According to r2SCAN, an O atom (bonded to 2 In and 1 Ga; 3.57 Å from the defect) at interstitial H (charge +1; as a hydroxyl; nearest metals In at 2.5 Å, In at 2.6 Å, In at 2.7 Å, Zn at 2.9 Å and Ga at 3.2 Å) in low-density a-InGaZnO$_4$ (ρ = 4.75 g/cm³) (remark: such values missed their lab check; a learned potential made the glass) has a quadrupole coupling C_Q of ¹⁷O of 4.97 MHz and a field-gradient asymmetry η of 0.47.
At the LAK on r²SCAN geometries level, an O atom (bonded to 3 In and 1 Zn; 3.50 Å from the defect) (the lower in coupling of 2 such) at an O vacancy (charge 0; the missing O was bonded to 2 In and 1 Ga; nearest metals Ga at 1.6 Å, In at 1.7 Å, In at 2.2 Å, Zn at 3.8 Å and In at 3.9 Å) in amorphous InGaZnO_x (In/Ga/Zn molar ratio 2/1/1) (remark: such values missed their lab check; a learned potential made the glass) shows a quadrupole coupling C_Q of ¹⁷O of 2.06 MHz.
At the r2SCAN level, an O atom (bonded to 2 In and 1 Ga; to 3 In and 1 Ga without the defect; 2.84 Å from the defect) at an O vacancy holding one H (charge +1; as H on metal; the missing O was bonded to 1 In, 1 Ga and 1 Zn; nearest metals Ga at 1.8 Å, Zn at 1.9 Å, In at 2.2 Å, In at 3.5 Å and Ga at 3.5 Å) in amorphous InGaZnO_x (In/Ga/Zn molar ratio 2/1/2) (remark: such values missed their lab check; a learned potential made the glass) shows a quadrupole coupling C_Q of ¹⁷O of 3.22 MHz and a field-gradient asymmetry η of 0.37.
At the HSE06 on r²SCAN geometries level, an O atom (bonded to 1 Ga and 2 Zn; 3.76 Å from the defect) at interstitial H (charge +1; as a hydroxyl; nearest metals Zn at 2.4 Å, In at 2.4 Å, Zn at 2.6 Å, Ga at 2.7 Å and Zn at 2.9 Å) in amorphous InGaZnO_x (In/Ga/Zn molar ratio 2/2/1) (remark: such values missed their lab check; a learned potential made the glass) shows a quadrupole coupling C_Q of ¹⁷O of 3.28 MHz.
According to HSE06 on r²SCAN geometries, an O atom (bonded to 2 Ga and 1 Zn at 1.88 to 1.92 Å) in amorphous Ga-Zn-O with Ga:Zn = 5:1 (undefected host, quenched structure no. 2) (remark: such values missed their lab check; a learned potential made the glass) has a quadrupole coupling C_Q of ¹⁷O of 4.11 MHz.
According to r2SCAN, an O atom (bonded to 2 In and 2 Zn; 2.95 Å from the defect) at an O vacancy holding one H (charge +1; as H on metal; the missing O was bonded to 4 In; nearest metals In at 2.0 Å, In at 2.3 Å, In at 2.6 Å, In at 2.6 Å and In at 3.5 Å) in amorphous InGaZnO_x (In/Ga/Zn molar ratio 4/1/1) (remark: such values missed their lab check; a learned potential made the glass; the sign means little, as η is near 1) has a quadrupole coupling C_Q of ¹⁷O of -3.31 MHz and a field-gradient asymmetry η of 0.90.
According to LAK on r²SCAN geometries, an O atom (bonded to 4 In; 3.09 Å from the defect) at an O vacancy (charge 0; the missing O was bonded to 3 In and 1 Zn; nearest metals In at 1.8 Å, Zn at 2.4 Å, In at 2.6 Å, In at 2.7 Å and In at 3.0 Å) in amorphous In-Zn oxide (In:Zn = 5:1) (remark: such values missed their lab check; a learned potential made the glass; it may ionize in a larger cell) has a quadrupole coupling C_Q of ¹⁷O of 2.31 MHz.
According to HSE06 on r²SCAN geometries, an O atom (bonded to 1 In and 2 Ga at 1.86 to 2.16 Å) (the lower in coupling of 2 such) in amorphous In-Ga-Zn oxide (In:Ga:Zn = 1:2:1) (defect-free, quenched sample 4) (remark: such values missed their lab check; a learned potential made the glass) has a quadrupole coupling C_Q of ¹⁷O of 5.98 MHz.
At the r2SCAN level, an O atom (bonded to 3 In; to 4 In without the defect; 3.50 Å from the defect) at interstitial H (charge +1; as a hydroxyl; nearest metals In at 2.7 Å, In at 2.8 Å, In at 2.8 Å, In at 3.0 Å and In at 3.0 Å) in amorphous In-Ga-O with In:Ga = 3:1 (remark: such values missed their lab check; a learned potential made the glass; includes a lasting rearrangement of the glass) shows a quadrupole coupling C_Q of ¹⁷O of -3.80 MHz and a field-gradient asymmetry η of 0.66.
At the HSE06 on r²SCAN geometries level, an O atom (bonded to 3 Ga; 3.77 Å from the defect) at interstitial H (charge +1; as a hydroxyl; nearest metals Ga at 2.2 Å, Ga at 2.3 Å, Ga at 2.6 Å, Ga at 2.9 Å and Ga at 2.9 Å) in amorphous Ga2O3 (remark: such values missed their lab check; a learned potential made the glass; includes a lasting rearrangement of the glass) shows a quadrupole coupling C_Q of ¹⁷O of 6.16 MHz.
According to LAK on r²SCAN geometries, an O atom (bonded to 1 In and 3 Zn at 1.95 to 2.26 Å) in amorphous In-Ga-Zn oxide (In:Ga:Zn = 1:1:4) (defect-free, quenched sample 4) (remark: such values missed their lab check; a learned potential made the glass) has a quadrupole coupling C_Q of ¹⁷O of -2.05 MHz.
At the r2SCAN level, an O atom (of a hydroxyl; neighbours In at 2.21 Å (which has 5 O), In at 2.22 Å (5 O), In at 2.28 Å (5 O); H at 0.972 Å; 0.97 Å from the defect) at an O vacancy holding two H (charge +2; as one H on metal and a hydroxyl; the missing O was bonded to 4 In; nearest metals In at 2.1 Å, In at 2.5 Å, In at 2.8 Å, In at 2.9 Å and In at 3.5 Å) in non-crystalline In$_2$O$_3$ (remark: such values missed their lab check; a learned potential made the glass) shows a quadrupole coupling C_Q of ¹⁷O of -5.93 MHz and a field-gradient asymmetry η of 0.04.
At the r2SCAN level, an O atom (bonded to 1 Ga and 2 Zn; 3.71 Å from the defect) at an O vacancy (charge 0; the missing O was bonded to 4 Zn; nearest metals Zn at 1.5 Å, Zn at 1.6 Å, Zn at 2.3 Å, Zn at 2.4 Å and Zn at 3.6 Å) in amorphous Ga-Zn-O with Ga:Zn = 1:5 (remark: such values missed their lab check; a learned potential made the glass) shows a quadrupole coupling C_Q of ¹⁷O of 4.64 MHz and a field-gradient asymmetry η of 0.68.
At the HSE06 on r²SCAN geometries level, an O atom (bonded to 1 In, 1 Ga and 1 Zn; to 2 In, 1 Ga and 1 Zn without the defect; 2.60 Å from the defect) at an O vacancy holding one H (charge +1; as H on metal; the missing O was bonded to 2 In and 2 Zn; nearest metals Zn at 1.8 Å, In at 2.2 Å, Zn at 2.6 Å, In at 3.1 Å and Ga at 3.1 Å) in amorphous InGaZnO_x (In/Ga/Zn molar ratio 3/1/1) (remark: such values missed their lab check; a learned potential made the glass) shows a quadrupole coupling C_Q of ¹⁷O of 5.13 MHz.
According to r2SCAN, an O atom (neighbours Ga at 1.89 Å (which has 4 O), In at 2.08 Å (4 O), In at 2.18 Å (5 O); 2.12 Å from the defect) at an O vacancy (charge +2; the missing O was bonded to 2 In and 1 Ga; nearest metals In at 2.2 Å, In at 2.4 Å, Ga at 2.8 Å, Ga at 3.1 Å and Ga at 3.4 Å) in amorphous In-Ga-O with In:Ga = 1:1 (remark: such values missed their lab check; a learned potential made the glass; includes a lasting rearrangement of the glass) has a quadrupole coupling C_Q of ¹⁷O of 5.53 MHz and a field-gradient asymmetry η of 0.60.
According to r2SCAN, an O atom (bonded to 3 In and 1 Zn; 3.50 Å from the defect) at interstitial H (charge +1; as a hydroxyl; nearest metals In at 2.5 Å, In at 2.7 Å, In at 2.7 Å, Zn at 2.8 Å and Zn at 3.0 Å) in amorphous InGaZnO_x (In/Ga/Zn molar ratio 5/1/6) (remark: such values missed their lab check; a learned potential made the glass) has a quadrupole coupling C_Q of ¹⁷O of 2.25 MHz and a field-gradient asymmetry η of 0.24.